DFT results

rVV10+SOC run on Pb4SeS3 [Pm-3m, no. 221] finished: Θ_D (elastic) = 211.2 K